HSE predicts that ZrSnO3 (Amm2, No. 38) (+0.5% biaxial strain in the (010) plane) has a maximum first-shell bond length around oxygen of 2.265 Å and a strain along the (010) plane normal of -0.377 %. GGA-PBEsol predicts that NaHS (P21/m, No. 11) has an average S-site bond length (first coordination sphere) of 1.364 Å. r²SCAN predicts that NiAl2Mn2Co3 (P-4m2, No. 115) has a DOS within ~0.2 eV of E_F of 0.343 states/eV per atom, a degree of spin polarisation around E_F of 79.33 % and a largest local magnetic moment (spin contribution) of 3.006 Bohr magnetons. HSE predicts that Sn4Ca2Ba (Immm, No. 71) has a calculated band gap E_g of 0.00 eV.